{"formula": "Ti/Ru(0001) (single adatom)", "xc": "r2SCAN+rVV10", "remark": "the program warned about an electronic state", "distance to the nearest Ru atom (at the easiest hop's saddle) [Å]": 2.29, "height above the clean surface's outermost atom (at the easiest hop's saddle) [Å]": 1.79, "Bader charge (at the easiest hop's saddle) [e]": 1.12, "magnitude of its Hirshfeld spin moment (at the easiest hop's saddle) [μB]": 0.00}